Simulation summary

When a neutral vacancy on the phosphorus sublattice in Y2PTe [R-3m, No. 166] (supercell size: 28 atoms) is calculated with LDA, the mean density of states in a window of roughly ±0.4 eV centred on E_F is 0.397 states/eV per atom.